Computed values

polar orthorhombic (Pca21) HfO2 with Gd on 6.25% of the cation sites and compensating vacancies on 1.56% of the O sites ((001) film at -3% biaxial strain, one quasi-random Hf30Gd2O63 cell) was studied in r2SCAN+rVV10, where its mean Born charge of gadolinium equals 4.08 e, its mean Born charge of hafnium equals 5.18 e and its mean Born charge of oxygen equals -2.60 e.